At the PBEsol on rescaled r2SCAN geometries level, the substitutional Zr-Cl pair (both on Cu sites) in Cu (copper) (space group Fm3̄m, #225) (108-site supercell) (remark: not checked against measurements; only an order of magnitude, with no vibrational entropy) shows a log10 of the equilibrium pairing constant (the pairs' concentration over the product of the lone atoms', all per host atom, in dilute solution at 100 °C) of 5.6 and a log10 of the equilibrium pairing constant (the pairs' concentration over the product of the lone atoms', all per host atom, in dilute solution at 400 °C) of 3.6.
At the PBEsol on rescaled r2SCAN geometries level, the pair of substitutional Si on the Al site and off-centre substitutional O on the Ni site in NiAl (nickel monoaluminide) (space group Pm3̄m, #221) (CsCl type structure, 108-site supercell) (remark: not checked against measurements; may include binding to the vacancy beside O; only an order of magnitude, with no vibrational entropy) shows a log10 of the equilibrium pairing constant (the pairs' concentration over the product of the lone atoms', all per host atom, in dilute solution at 100 °C) of 1.9 and a log10 of the equilibrium pairing constant (the pairs' concentration over the product of the lone atoms', all per host atom, in dilute solution at 400 °C) of 1.7.
At the PBEsol on rescaled r2SCAN geometries level, the B-N interstitial pair in Ru (ruthenium) (space group P6₃/mmc, #194) (96-site supercell) (remark: not checked against measurements; may not be converged with the cell's size; may not be converged with the k-mesh; only an order of magnitude, with no vibrational entropy) shows a log10 of the equilibrium pairing constant (the pairs' concentration over the product of the lone atoms', all per host atom, in dilute solution at 100 °C) of 0.6 and a log10 of the equilibrium pairing constant (the pairs' concentration over the product of the lone atoms', all per host atom, in dilute solution at 400 °C) of 0.5.
At the r2SCAN level, the C-H complex (off-center substitutional C at the Ni site, interstitial H) in NiSi (nickel monosilicide) (space group Pnma, #62) (MnP type structure, 96-site supercell) (remark: not checked against measurements; may include binding to the vacancy beside C; the interaction reaches far, so further shells and periodic images may matter; only an order of magnitude, with no vibrational entropy) shows a log10 of the equilibrium pairing constant (the pairs' concentration over the product of the lone atoms', all per host atom, in dilute solution at 100 °C) of 12.9 and a log10 of the equilibrium pairing constant (the pairs' concentration over the product of the lone atoms', all per host atom, in dilute solution at 400 °C) of 7.3.